## tetragonal Sc2FeRh5B2 [P4/mbm]
r2SCAN results
imaginary part of the dielectric constant due to interband transitions at 3 eV: 19
imaginary part of the dielectric constant due to interband transitions at 5 eV: 11

## monoclinic NaMnGeF5 [C2/c]
r2SCAN+U results
formation energy from the elements: -2.59 eV per atom